Formula  Space group  Functional  Bulk modulus B_0 [GPa]
ZrNbAs₂  P6̄m2  PET-OMat-S (machine-learned potential)  128
CaCdBi  I4/mmm  BEEF-vdW  33
TiRuTe  F4̄3m  GGA-PBEsol  164
ZrTi₃C₂S₂  P3m1  SevenNet-0 (machine-learned potential)  172
PbNbP2O8  C2/m  GGA-PBEsol  69
Re4S3Se5  P3m1  HSE06+D3(BJ)  70
V₂Ru  P3̄m1  MACE-MPA-0 (machine-learned potential)  246
Sr₃Ag₂Sn₂P₄  P3̄m1  GGA-PBEsol  50